Within LAK on r2SCAN geometries, an O atom (neighbours Zn at 1.89 Å (which has 2 O), Zn at 2.00 Å (4 O), Zn at 2.02 Å (4 O), Zn at 2.04 Å (4 O); 3.28 Å from the defect) at an O vacancy holding one H (charge 0; as H on metal; the missing O was bonded to 4 Zn; nearest metals Zn at 1.9 Å, Zn at 2.0 Å, Zn at 2.1 Å, Zn at 2.4 Å and Zn at 3.6 Å) in amorphous GaZnO_x (Ga/Zn = 1/5) (remark: a learned potential made the glass; this form is never the stable one in HSE06) is found to have a N<sub>s</sub>↑ − N<sub>s</sub>↓ in the atom's PAW sphere of 0.005 electrons and a spin-up minus spin-down p occupancy of the atom's PAW sphere of 0.050 electrons.
An In atom (neighbours O at 2.08, 2.13, 2.14, 2.41 and 2.58 Å; nearest metal Ga at 3.10 Å; 1.93 Å from the defect) with the most spin in its sphere at an O vacancy with one H 3.2 Å away (charge 0; as H on metal; the missing O was bonded to 3 In and 1 Ga; the metals nearest to the vacant site are In at 1.9 Å, Zn at 2.1 Å, In at 2.3 Å, Ga at 3.0 Å and Ga at 3.5 Å) in a-InGaZnO<sub>4</sub> (low density, 5.53 g/cc) was studied in HSE06 on r2SCAN geometries (remark: a learned potential made the glass; this form is never the stable one in HSE06), where its N<sub>s</sub>↑ − N<sub>s</sub>↓ in the atom's PAW sphere equals 0.147 electrons, its spin-up minus spin-down p occupancy of the atom's PAW sphere equals 0.064 electrons and its d component of the site-projected spin magnetisation (PAW sphere) equals 0.005 electrons.
An O atom (neighbours Ga at 1.82 Å (which has 4 O), In at 2.15 Å (4 O), Zn at 2.16 Å (5 O), Zn at 2.28 Å (4 O); 2.67 Å from the defect) at an O vacancy with one H 2.8 Å away (charge 0; as H on metal; the missing O was bonded to 1 In, 1 Ga and 2 Zn; the metals nearest to the vacant site are Ga at 2.0 Å, In at 2.0 Å, Zn at 2.2 Å, Zn at 2.5 Å and In at 3.6 Å) in amorphous In-Ga-Zn oxide (In:Ga:Zn = 3:2:1) was studied in r²SCAN (remark: a learned potential made the glass; it may ionize in a larger cell; this form is never the stable one in HSE06), where its N<sub>s</sub>↑ − N<sub>s</sub>↓ in the atom's PAW sphere equals 0.004 electrons and its spin-up minus spin-down p occupancy of the atom's PAW sphere equals 0.039 electrons.
An O atom (neighbours Ga at 1.84 Å (which has 4 O), Ga at 1.92 Å (5 O), In at 2.15 Å (4 O); 5.39 Å from the defect) at an O vacancy holding one H (charge 0; as H on metal; the missing O was bonded to 3 Ga and 1 Zn; nearest metals Ga at 1.7 Å, Ga at 1.9 Å, Ga at 2.5 Å, Zn at 2.7 Å and Ga at 3.6 Å) in amorphous In-Ga-Zn oxide (In:Ga:Zn = 1:4:1) was studied in HSE06 on r2SCAN geometries (remark: a learned potential made the glass; it may ionize in a larger cell; this form is never the stable one in HSE06), where its N<sub>s</sub>↑ − N<sub>s</sub>↓ in the atom's PAW sphere equals 0.011 electrons and its spin-up minus spin-down p occupancy of the atom's PAW sphere equals 0.083 electrons.
An O atom (neighbours Ga at 1.88 Å (which has 4 O), Ga at 1.90 Å (3 O), Ga at 1.91 Å (4 O); 1.79 Å from the defect) at an O vacancy (charge +1; the missing O was bonded to 3 Ga; nearest metals Ga at 2.1 Å, Ga at 2.5 Å, Ga at 2.6 Å, Zn at 2.7 Å and Ga at 3.5 Å) in a-InGaZnO (In:Ga:Zn = 1:3:2) was studied in r²SCAN (remark: a learned potential made the glass; this form is never the stable one in HSE06), where its N<sub>s</sub>↑ − N<sub>s</sub>↓ in the atom's PAW sphere equals 0.009 electrons and its spin-up minus spin-down p occupancy of the atom's PAW sphere equals 0.058 electrons.
Within LAK on r2SCAN geometries, an O atom (neighbours Zn at 1.98 Å (which has 4 O), Ga at 2.04 Å (5 O), In at 2.12 Å (5 O), In at 2.25 Å (6 O); 5.03 Å from the defect) at an O vacancy holding one H (charge 0; as H on metal; the missing O was bonded to 1 In and 2 Ga; nearest metals Ga at 1.7 Å, In at 2.2 Å, Ga at 2.4 Å, Ga at 3.4 Å and Ga at 3.8 Å) in amorphous In-Ga-Zn oxide (In:Ga:Zn = 2:3:1) (remark: a learned potential made the glass; this form is never the stable one in HSE06) is found to have a N<sub>s</sub>↑ − N<sub>s</sub>↓ in the atom's PAW sphere of 0.008 electrons and a spin-up minus spin-down p occupancy of the atom's PAW sphere of 0.072 electrons.
Within LAK on r2SCAN geometries, an O atom (neighbours Ga at 1.88 Å (which has 5 O), Ga at 1.89 Å (3 O), Zn at 2.01 Å (4 O); 2.89 Å from the defect) at an O vacancy (charge +1; the missing O was bonded to 3 Ga; nearest metals Ga at 1.9 Å, Ga at 2.1 Å, Ga at 2.9 Å, Ga at 3.0 Å and Zn at 3.5 Å) in amorphous GaZnO_x (Ga/Zn = 5/1) (remark: a learned potential made the glass; this form is never the stable one in HSE06) is found to have a N<sub>s</sub>↑ − N<sub>s</sub>↓ in the atom's PAW sphere of 0.006 electrons and a spin-up minus spin-down p occupancy of the atom's PAW sphere of 0.060 electrons.
Within LAK on r2SCAN geometries, an H atom (neighbours Ga at 1.64 Å (which has 3 O), Ga at 1.80 Å (3 O); nearest O at 2.62 and 2.70 Å) at an O vacancy holding one H (charge 0; as H on metal; the missing O was bonded to 2 Ga and 1 Zn; nearest metals Ga at 1.7 Å, Ga at 1.9 Å, Zn at 2.3 Å, Zn at 3.0 Å and Zn at 3.3 Å) in amorphous Ga-Zn oxide (Ga:Zn = 1:1) (remark: a learned potential made the glass; it may ionize in a larger cell; this form is never the stable one in HSE06) is found to have a N<sub>s</sub>↑ − N<sub>s</sub>↓ in the atom's PAW sphere of 0.012 electrons.
An In atom (neighbours O at 2.05, 2.11, 2.11, 2.12 and 2.13 Å; nearest metal Zn at 2.94 Å; 5.02 Å from the defect) at an O vacancy with one H 3.4 Å away (charge 0; as H on metal; the missing O was bonded to 2 Ga and 1 Zn; the metals nearest to the vacant site are Ga at 1.3 Å, Ga at 2.0 Å, Zn at 2.6 Å, Zn at 3.1 Å and Zn at 3.4 Å) in a-InGaZnO (In:Ga:Zn = 1:1:2) was studied in r²SCAN (remark: a learned potential made the glass; this form is never the stable one in HSE06), where its N<sub>s</sub>↑ − N<sub>s</sub>↓ in the atom's PAW sphere equals 0.003 electrons, its spin-up minus spin-down p occupancy of the atom's PAW sphere equals 0.003 electrons and its d component of the site-projected spin magnetisation (PAW sphere) equals 0.001 electrons.
Within r²SCAN, an H atom (no metal; nearest O at 2.42 and 2.93 Å; H at 0.748 Å) at an O vacancy with two H 2.4 and 2.7 Å away (charge +1; as H2; the missing O was bonded to 1 In, 1 Ga and 1 Zn; the metals nearest to the vacant site are Ga at 2.0 Å, Zn at 2.0 Å, In at 2.9 Å, Ga at 3.1 Å and Ga at 3.2 Å) in a-InGaZnO (In:Ga:Zn = 1:2:1) (remark: a learned potential made the glass; this form is never the stable one in HSE06) is found to have a N<sub>s</sub>↑ − N<sub>s</sub>↓ in the atom's PAW sphere of 0.001 electrons.
Within HSE06 on r2SCAN geometries, a Zn atom (neighbours O at 1.92, 1.95, 2.05 and 2.15 Å; nearest metal Ga at 2.95 Å; 5.34 Å from the defect) at an O vacancy holding one H (charge 0; as H on metal; the missing O was bonded to 3 Ga; nearest metals Ga at 2.2 Å, Ga at 2.3 Å, Ga at 2.4 Å, Ga at 2.7 Å and Zn at 3.0 Å) in amorphous GaZnO_x (Ga/Zn = 2/1) (remark: a learned potential made the glass; this form is never the stable one in HSE06) is found to have a N<sub>s</sub>↑ − N<sub>s</sub>↓ in the atom's PAW sphere of 0.001 electrons, a spin-up minus spin-down p occupancy of the atom's PAW sphere of 0.000 electrons and a d component of the site-projected spin magnetisation (PAW sphere) of 0.000 electrons.
An In atom (neighbours O at 2.12, 2.15, 2.16, 2.17, 2.32 and 2.43 Å; nearest metal Ga at 3.02 Å; 4.3 Å from the defect) at an O vacancy holding one H (charge 0; as H on metal; the missing O was bonded to 3 In and 1 Zn; nearest metals In at 2.0 Å, In at 2.1 Å, In at 2.4 Å, Zn at 2.5 Å and Zn at 3.5 Å) in a-InGaZnO (In:Ga:Zn = 2:1:1) was studied in LAK on r2SCAN geometries (remark: a learned potential made the glass; it may ionize in a larger cell; this form is never the stable one in HSE06), where its N<sub>s</sub>↑ − N<sub>s</sub>↓ in the atom's PAW sphere equals 0.003 electrons, its spin-up minus spin-down p occupancy of the atom's PAW sphere equals -0.001 electrons and its d component of the site-projected spin magnetisation (PAW sphere) equals 0.000 electrons.
An In atom (neighbours O at 2.08, 2.16, 2.20 and 2.44 Å; nearest metal Ga at 3.06 Å; 2.11 Å from the defect) with the most spin in its sphere at an O vacancy holding one H (charge 0; as H on metal; the missing O was bonded to 1 In and 2 Ga; nearest metals Ga at 1.7 Å, In at 2.1 Å, Ga at 2.4 Å, In at 3.0 Å and Ga at 3.6 Å) in amorphous InGaO_x (In/Ga = 1/2) was studied in HSE06 on r2SCAN geometries (remark: a learned potential made the glass; it may ionize in a larger cell; this form is never the stable one in HSE06), where its N<sub>s</sub>↑ − N<sub>s</sub>↓ in the atom's PAW sphere equals 0.213 electrons, its spin-up minus spin-down p occupancy of the atom's PAW sphere equals 0.074 electrons and its d component of the site-projected spin magnetisation (PAW sphere) equals 0.001 electrons.
Within LAK on r2SCAN geometries, a Zn atom (neighbours O at 1.89, 1.95, 1.97 and 2.00 Å; nearest metal Ga at 3.10 Å; 3.9 Å from the defect) at an O vacancy holding one H (charge 0; as H on metal; the missing O was bonded to 4 Zn; nearest metals Zn at 1.8 Å, Zn at 2.2 Å, Zn at 2.8 Å, Zn at 2.9 Å and In at 3.4 Å) in a-InGaZnO (In:Ga:Zn = 1:3:6) (remark: a learned potential made the glass; it may ionize in a larger cell; this form is never the stable one in HSE06) is found to have a N<sub>s</sub>↑ − N<sub>s</sub>↓ in the atom's PAW sphere of 0.003 electrons, a spin-up minus spin-down p occupancy of the atom's PAW sphere of 0.003 electrons and a d component of the site-projected spin magnetisation (PAW sphere) of 0.001 electrons.
Within HSE06 on r2SCAN geometries, an In atom (neighbours O at 2.08, 2.09, 2.12 and 2.35 Å; H at 1.91 Å; nearest metal Zn at 3.03 Å; 1.91 Å from the defect) at an O vacancy holding one H (charge 0; as H on metal; the missing O was bonded to 1 In and 2 Zn; nearest metals Zn at 1.6 Å, In at 2.1 Å, Zn at 2.3 Å, In at 2.9 Å and Zn at 3.4 Å) in amorphous In-Zn oxide (In:Zn = 1:1) (remark: a learned potential made the glass; this form is never the stable one in HSE06) is found to have a N<sub>s</sub>↑ − N<sub>s</sub>↓ in the atom's PAW sphere of 0.007 electrons, a spin-up minus spin-down p occupancy of the atom's PAW sphere of 0.009 electrons and a d component of the site-projected spin magnetisation (PAW sphere) of 0.002 electrons.
Within LAK on r2SCAN geometries, an In atom (neighbours O at 2.03, 2.06, 2.18, 2.19 and 2.58 Å; nearest metal In at 3.18 Å; 2.13 Å from the defect) at an O vacancy with one H 3.6 Å away (charge 0; as H on metal; the missing O was bonded to 1 In, 1 Ga and 1 Zn; the metals nearest to the vacant site are In at 1.9 Å, In at 2.0 Å, In at 2.1 Å, In at 3.3 Å and In at 3.8 Å) in amorphous In-Ga-Zn oxide (In:Ga:Zn = 2:1:2) (remark: a learned potential made the glass; this form is never the stable one in HSE06) is found to have a N<sub>s</sub>↑ − N<sub>s</sub>↓ in the atom's PAW sphere of 0.005 electrons, a spin-up minus spin-down p occupancy of the atom's PAW sphere of 0.005 electrons and a d component of the site-projected spin magnetisation (PAW sphere) of 0.004 electrons.